DFT results

According to PBEsol, RbZnCoH6 [P312] has a formation energy from the elements of -0.16 eV per atom.